{"compound": "orthorhombic La4SiO8", "space_group": "Pnma", "method": "r2SCAN", "mean on-site interatomic force constant (IFC) for La [N/m]": 208, "mean on-site interatomic force constant (IFC) for Si [N/m]": 671, "mean on-site interatomic force constant (IFC) for O [N/m]": 183}
{"compound": "Pd7Ga3", "space_group": "C2/m", "method": "r2SCAN", "electron–phonon coupling constant λ": 0.25, "percentage of the electron-phonon coupling constant λ from the three lowest branches [%]": 32, "superconducting T_c [K]": 0.00, "anisotropic superconducting transition temperature [K]": 0.00, "electronic heat capacity coefficient renormalised by electron-phonon coupling [mJ/(K² mol of formula units)]": 8.4, "spin-summed Fermi-level DOS [per eV per atom]": 0.29}
{"compound": "dysprosium aluminate perovskite", "method": "r2SCAN", "remark": "without LO-TO splitting", "highest-frequency Γ mode without LO–TO splitting [cm-1]": 742}
{"compound": "orthorhombic PtSiS", "space_group": "Pca2_1", "method": "HSE06 + SOC", "Seebeck coefficient along a at zero doping and T = 900 K [uV/K]": -323, "intrinsic Seebeck coefficient along the b axis at 900 K [uV/K]": -26, "Seebeck tensor component S_cc at 900 K without doping [uV/K]": -440}
{"compound": "monoclinic SbAs3Se6", "space_group": "P2_1/m", "system": "p-type carriers", "method": "r²SCAN + SOC", "remark": "The undoped crystal's own electrons and holes change the coefficient by 10 μV/K or more up to 10¹⁸ per cm³ at 600 K and up to 10¹⁹ at 900 K, and the second set's often at heavier doping and lower temperature too. Those values, of which some even have their sign reversed, hang on the gap, and on giving electrons and holes the same relaxation time. r2SCAN usually makes a gap too narrow. HSE06 gives these bands a gap of 0.91 eV", "thermopower at 300 K for a doping level of 1e+18 cm⁻³ [uV/K]": 540, "thermopower at 300 K for a doping level of 1e+19 cm⁻³ [uV/K]": 343, "thermopower at 300 K for a doping level of 1e+20 cm⁻³ [uV/K]": 160, "thermopower at 300 K for a doping level of 1e+21 cm⁻³ [uV/K]": 21}
{"compound": "erbium ruthenate pyrochlore", "method": "PBEsol+U", "ω_LO,max [cm-1]": 699}
{"compound": "orthorhombic Zr2Se", "space_group": "Pnnm", "system": "300 K", "method": "r2SCAN", "median group velocity of heat-carrying phonons along the direction of highest thermal conductivity [km/s]": 1.8, "median lifetime of heat-carrying phonons along the direction of highest thermal conductivity [ps]": 12}
{"compound": "tetragonal lanthanum vanadate (LaVO4)", "space_group": "I4_1/a", "system": "300 K", "method": "r2SCAN", "phonon frequency below which 50% of the heat is carried [cm-1]": 67, "phonon frequency below which 90% of the heat is carried [cm-1]": 227}
{"compound": "NASICON-type silver titanium phosphate", "method": "r2SCAN", "mean linear expansion coefficient α at 100 K [ppm/K]": -1.4, "mean linear expansion coefficient α at 200 K [ppm/K]": -0.6, "mean linear expansion coefficient α at 300 K [ppm/K]": 0.2, "mean linear expansion coefficient α at 400 K [ppm/K]": 0.7, "mean linear expansion coefficient α at 500 K [ppm/K]": 1.1, "mean linear expansion coefficient α at 700 K [ppm/K]": 1.6}
{"compound": "orthorhombic BaTeF6", "space_group": "Fdd2", "system": "electron transport", "method": "HSE06 + SOC", "thermopower at 900 K for a doping level of 1e+18 cm⁻³ [uV/K]": -748, "thermopower at 900 K for a doping level of 1e+19 cm⁻³ [uV/K]": -549, "thermopower at 900 K for a doping level of 1e+20 cm⁻³ [uV/K]": -351, "thermopower at 900 K for a doping level of 1e+21 cm⁻³ [uV/K]": -151}
{"compound": "HgZnSe2", "space_group": "Cm", "method": "r²SCAN+rVV10 and r²SCAN", "elastic constant C44 [GPa]": 24.7, "elastic constant C55 [GPa]": 20.6, "elastic constant C66 [GPa]": 14.2, "elastic constant C15 [GPa]": 2.1, "elastic constant C25 [GPa]": 6.1, "elastic constant C35 [GPa]": -9.1}
{"compound": "Ba3SrCa2Te6", "space_group": "C2/m", "system": "holes", "method": "r²SCAN + SOC", "thermopower at 300 K for a doping level of 1e+18 cm⁻³ [uV/K]": 448, "thermopower at 300 K for a doping level of 1e+19 cm⁻³ [uV/K]": 261, "thermopower at 300 K for a doping level of 1e+20 cm⁻³ [uV/K]": 108, "thermopower at 300 K for a doping level of 1e+21 cm⁻³ [uV/K]": 27}
{"compound": "perovskite VRbF3", "method": "HSE06", "optical permittivity ε_opt": 2.35, "real part of the refractive index": 1.53, "birefringence δ": 0.000, "optical reflectivity at photon energies below E_g": 0.044, "optical polarizability [Å³ per formula unit]": 5.43}
{"compound": "orthorhombic Ni3K2S4", "space_group": "Fddd", "method": "r²SCAN + SOC", "remark": "The undoped crystal's own electrons and holes change the coefficient by 10 μV/K or more up to 10¹⁸ per cm³ at 600 K and up to 10¹⁹ at 900 K, and the second set's often at heavier doping and lower temperature too. Those values, of which some even have their sign reversed, hang on the gap, and on giving electrons and holes the same relaxation time. r2SCAN usually makes a gap too narrow. HSE06 gives these bands a gap of 2.20 eV", "600 K thermoelectric power (TEP) without doping [uV/K]": -405, "900 K thermoelectric power (TEP) without doping [uV/K]": -345}
{"compound": "orthorhombic PtHoSi", "space_group": "Pnma", "method": "r2SCAN", "temperature coefficient of resistance (TCR) at 300 K [% per K]": 0.36, "volume resistivity at 77 K [μΩ·cm]": 5.8, "8 nm wire resistivity at 300 K along the best of three axes [μΩ·cm]": 33, "current-weighted MFP at 300 K [nm]": 6.2, "Drude lifetime τ_D at T = 300 K [fs]": 8.5, "Wiedemann–Franz electronic thermal conductivity at 300 K [W/m·K]": 23}
{"compound": "orthorhombic SnTiY2O7", "space_group": "Imma", "system": "p-type carriers", "method": "HSE06 + SOC", "thermopower at 900 K for a doping level of 1e+18 cm⁻³ [uV/K]": 812, "thermopower at 900 K for a doping level of 1e+19 cm⁻³ [uV/K]": 614, "thermopower at 900 K for a doping level of 1e+20 cm⁻³ [uV/K]": 417, "thermopower at 900 K for a doping level of 1e+21 cm⁻³ [uV/K]": 230}
{"compound": "monoclinic MnZn3F8", "space_group": "Cm", "method": "r²SCAN+U", "zinc phonon band centre [cm-1]": 188, "manganese phonon band centre [cm-1]": 208, "fluorine phonon band centre [cm-1]": 270}
{"compound": "MgSbF5", "space_group": "P21/c", "system": "at 300 K", "method": "r2SCAN", "phonon frequency below which 50% of the heat is carried [cm-1]": 48, "phonon frequency below which 90% of the heat is carried [cm-1]": 216}
{"compound": "orthorhombic KYSe2O6", "space_group": "Pnma", "method": "r2SCAN", "ω_LO,max [cm-1]": 878}
{"compound": "monoclinic niobium dioxide (NbO2)", "space_group": "P2/c", "system": "electron transport", "method": "r²SCAN + SOC", "remark": "The undoped crystal's own electrons and holes change the coefficient by 10 μV/K or more up to 10²¹ per cm³ at 300 K, up to 10²¹ at 600 K and up to 10²¹ at 900 K, and the second set's often at heavier doping and lower temperature too. Those values, of which some even have their sign reversed, hang on the overlap, and on giving electrons and holes the same relaxation time. r2SCAN can close a real gap", "thermopower at 900 K for a doping level of 1e+18 cm⁻³ [uV/K]": -5, "thermopower at 900 K for a doping level of 1e+19 cm⁻³ [uV/K]": -6, "thermopower at 900 K for a doping level of 1e+20 cm⁻³ [uV/K]": -7, "thermopower at 900 K for a doping level of 1e+21 cm⁻³ [uV/K]": -22}
{"compound": "rhombohedral barium hexafluoroiridate(IV) (BaIrF6)", "space_group": "R-3", "method": "r²SCAN and HSE06", "optical permittivity ε_opt": 2.60, "ionic dielectric constant ε_ion": 4.93, "real part of the refractive index": 1.61, "birefringence δ": 0.062, "optical reflectivity at photon energies below E_g": 0.055, "optical polarizability [Å³ per formula unit]": 9.49}
{"compound": "trigonal MnNiSe2", "space_group": "P-3m1", "method": "r2SCAN", "ω_max [cm-1]": 232, "frequency of the highest longitudinal optical (LO) mode at the Γ point [cm-1]": 232, "mean phonon frequency [cm-1]": 144, "Debye temperature from the mean phonon frequency [K]": 277, "width of the widest forbidden frequency range between phonon bands [cm-1]": 0, "zero-point energy correction [meV atom⁻¹]": 26.8}
{"compound": "cubic GaMnIr2", "space_group": "Fm-3m", "method": "PBEsol", "electrical resistivity at 300 K [μΩ·cm]": 29.0}
{"compound": "D1a Ni4W", "method": "r2SCAN", "single-axis rms displacement u_rms (W, 298 K) [Å]": 0.053, "single-axis rms displacement u_rms (Ni, 298 K) [Å]": 0.062}